formula & space group & system & functional & result \\
\hline
Y$_{2}$CBr$_{2}$ & P-3m1 & - & r²SCAN+rVV10, averaged at 300 K & avg. m$_{h}$* 2.08 m_e \\
Ga$_{2}$RaS$_{4}$ & Cccm & temperature: 300 & DFT-r2SCAN & r2SCAN-BTE phonon thermal conductivity at 300 K, maximised over all directions 7.72 W m-1 K-1; r2SCAN phonon thermal conductivity κ$_{ph}$ in the direction of poorest heat conduction at 300 K 2.24 W m-1 K-1; ratio of the largest to the smallest principal lattice thermal conductivity at 300 K calculated with r2SCAN 3.4; average lattice thermal conductivity κ$_{L}$ at 300 K without isotope scattering (Boltzmann transport equation, r2SCAN) 4.17 W m-1 K-1; mean phonon Γ/ω (r2SCAN, 300 K) 2.3 %; off-diagonal fraction κ$_{OD}$/κ$_{L}$ at 300 K (BTE, r2SCAN) 3 % \\
RuYSi & Pnma & - & DFT-r2SCAN & density 6.76 g cm⁻³; formation energy with respect to competing phases 20 meV atom⁻¹; crystal binding energy relative to isolated atoms 5.89 eV/atom; total DOS at the Fermi energy 0.76 per eV per atom \\
TiW2NiB3 & C2/m & - & r²SCAN+rVV10 & volume per atom 10.2 Å³ per atom \\
ordered Ga$_{0.5}$Al$_{0.5}$Cl$_{2}$ & Pnna & - & r²SCAN+D4 & net magnetic moment μ 0.00 μB per atom \\
Na3SCl & P63mc & - & r²SCAN+rVV10 & formation energy per atom -1.54 eV/atom \\
InMoO4 & C2/m & - & r²SCAN+rVV10 & volume per atom 11.8 Å³ per atom \\
Ca5Au3 & I4/mcm & - & DFT-r2SCAN & formation energy per atom -0.71 eV/atom \\
Cs4BaI6 & P4/mmm & - & r²SCAN+rVV10 & minimum optical vibrational frequency 27 cm⁻¹; maximum phonon frequency ω$_{max}$ 103 cm⁻¹ \\
NaLi4 & I4/mmm & - & linear response in PBEsol & λ 0.34 \\
In$_{2}$Au$_{2}$La & I4/mmm & - & DFT-r2SCAN & net magnetic moment μ 0.00 μB per atom \\
Y$_{3}$CaSi$_{8}$ & P-4m2 & - & DFT-r2SCAN & formation energy per atom -0.53 eV/atom \\
CdAg$_{2}$Rb$_{4}$Te$_{4}$ & Amm2 & - & r²SCAN+rVV10 & density 4.87 g cm⁻³; formation energy with respect to competing phases 51 meV atom⁻¹; crystal binding energy relative to isolated atoms 2.74 eV/atom \\
PdIrLu$_{2}$ & Fm-3m & - & DFT-PBEsol & ω$_{ln}$ 10.4 meV; λ⟨ω²⟩ 24 meV² \\
TeCl$_{2}$F$_{2}$ & P-3 & - & r²SCAN+D4 & volume per atom 23.9 Å³ per atom \\
RuBa$_{2}$H$_{5}$ & I4mm & - & DFT-r2SCAN & volume per atom 16.1 Å³ per atom \\